Within HSE06, a (110) slab of Ni5CuAl4 (space group P4/mmm) (d_slab = 6.1 Å) is found to have a vacuum work function of 4.82 eV.